Calculated properties

According to DD-PBE0, the N_O defect in a-In-Zn-O (In/Zn = 1/3) (EF = EC, relative to ½N2 and ½O2, O site bonded in the pristine host to Zn at 1.95, 1.98 and 2.01 Å and In at 2.22 Å) (remark: a learned potential made the glass; not checked against measurements, and a related check on crystals missed; one site in one model) has a formation energy of the defect in the +1 charge state of 6.06 eV and a formation energy of the defect in the -1 charge state of 3.36 eV. According to binary-encounter-Bethe (BEB) theory on Hartree-Fock orbitals with an ωB97M-V threshold, gaseous SnF2(NH2) (name: amidodifluorotin) (remark: not checked against measurements) has a total electron-impact ionization cross section at 10 eV of 0.0237 Å², a total electron-impact ionization cross section at 12 eV of 0.204 Å², a total electron-impact ionization cross section at 15 eV of 0.591 Å², a total electron-impact ionization cross section at 20 eV of 1.78 Å², a total electron-impact ionization cross section at 30 eV of 4.13 Å² and a total electron-impact ionization cross section at 50 eV of 6.37 Å². At the PBEsol level, randomly distributed N vacancies in W2N (ditungsten nitride) (I4_1/amd) (concentration 19% on the nitrogen sublattice, 6.2 per 100 sites overall) shows a density of states at the Fermi level of 0.47 states/(eV atom). At the RPBE level, S at the Rh(111)/β-Si3N4(0001) coincidence interface (area per solute 1.56 nm², supercell with 25:3 surface cells, rotation angle 30°, in-plane strains in Si3N4 of 2% and 2%) (remark: the same calculation in r2SCAN missed its lab check; an idealized interface, with no sites tried inside the Si3N4; includes a transfer of charge that parted faces wouldn't have) shows a Δ(2γ_int) per solute atom in the Rice-Wang model, solute on the Si3N4 fracture surface (negative = embrittling) of 0.58 eV. According to harmonic transition-state theory on optB88-vdW//rev-vdW-DF2, the reaction Ti(Cp)* → Ti* + (Cp)* on Si-terminated TiSi(210) (axes b < c < a) (remark: the same calculation in rev-vdW-DF2 missed its lab check on barriers; DFT didn't follow the whole path) has a log10 of the forward rate constant in s⁻¹ at 200 °C of -6.1, a log10 of the forward rate constant in s⁻¹ at 300 °C of -2.8, a log10 of the forward rate constant in s⁻¹ at 400 °C of -0.4 and a log10 of the reverse rate constant in s⁻¹ at 300 °C, per site at unit coverages of 10.3. At the optB88-vdW//rev-vdW-DF2 level, RuO3* → RuO2* + O* on Ru(0001) already carrying 3.9 × 10¹⁴ C adatoms/cm² (surface cell area 1.02 nm²) (remark: the same calculation in rev-vdW-DF2 missed its lab check on clean surfaces' barriers; the search may have missed a lower arrangement of the layer) shows a transition-state destabilisation relative to the clean surface, both energies referenced to the gas (positive = less stable) of 0.78 eV. At the harmonic transition-state theory on optB88-vdW//rev-vdW-DF2 level, the reaction HMe-amd* → Me-amd* + H* on Ni/Si-terminated NiSi(111) (HMe-amd: N,N'-dimethylacetamidine, Me-amd: N,N'-dimethylacetamidinate) (remark: the same calculation in rev-vdW-DF2 missed its lab check on barriers) shows a log10 of the forward rate constant in s⁻¹ at 200 °C of 7.0, a log10 of the forward rate constant in s⁻¹ at 300 °C of 8.1, a log10 of the forward rate constant in s⁻¹ at 400 °C of 9.0, a log10 of the reverse rate constant in s⁻¹ at 300 °C, per site at unit coverages of 3.5 and a log10 of the reactive uptake coefficient per gas-surface collision at T = 300 °C of 0.0. According to r2SCAN+rVV10, a loss peak (mostly the Si-H stretch of SiH bonded to two Cl and O) in the infrared difference spectrum (after less before, reacting groups only, field normal to the surface, 20 cm-1 line width) of the step O-SiHCl2* + H2O → O-SiHCl(OH)* + HCl (earlier: SiHCl3 binds at O-H and loses Cl as HCl) on amorphous SiO2 with 4.1 OH/nm² (cell area 1.5 nm²) (remark: such values missed their lab check in r2SCAN+rVV10; one small patch, and a learned potential made the glass; the product may have lower forms) has an ω_harm of 2335 cm⁻¹. At the r2SCAN + Kubo-Greenwood on PBEsol geometries level, Si randomly substituted for Ni in Ni2Si (dinickel silicide) (Pnma) (concentration 9% on the nickel sublattice, 6.2 per 100 sites overall, frozen ions, orientationally averaged) (remark: not checked against measurements) shows an electrical resistivity in the T → 0 limit of 72.6 μΩ-cm and a ratio of residual resistivity ρ0 to defect content of 12 μΩ cm per % of sites. According to r2SCAN, an In atom (bonded to 6 O; 2.45 Å from the defect) at interstitial H (charge +1; as a hydroxyl; nearest metals Ga at 2.4 Å, In at 2.4 Å, Zn at 2.5 Å, Ga at 2.6 Å and Ga at 2.9 Å) in a-In–Ga–Zn–O with cation ratio In:Ga:Zn = 2:3:1 (remark: not checked against measurements; a learned potential made the glass; without the cell's charged background, about 0.2 eV higher per unit of positive charge; with the core hole its sign may differ) has an In 1s binding energy shift in the initial-state approximation, relative to the In mean in the pristine film of 0.25 eV and an initial-state contribution to the In 1s binding energy shift, referenced to the same atom with no defect present of 0.51 eV. At the ωB97M-V//r2SCAN+rVV10 level, butylphosphonic acid adsorbed on amorphous TiO2 with 4.1 OH/nm² (1.46 nm² supercell) (remark: not checked against measurements; one patch of a glass that a learned potential made) shows a ΔE_ads for the molecularly adsorbed state (negative = stable) of -2.18 eV. At the r2SCAN level, ZrN (Fm-3m) (in tension along [100], other stresses relaxed) shows a bond distance r_Zr–N (bond with the largest elongation, ε_tensile = 0%) of 2.293 angstrom, a bond distance r_Zr–N (bond with the largest elongation, ε_tensile = 1%) of 2.316 angstrom, a bond distance r_Zr–N (bond with the largest elongation, ε_tensile = 2.5%) of 2.350 angstrom, a bond distance r_Zr–N (bond with the largest elongation, ε_tensile = 5%) of 2.408 angstrom and a bond distance r_Zr–N (bond with the largest elongation, ε_tensile = 7.5%) of 2.465 angstrom.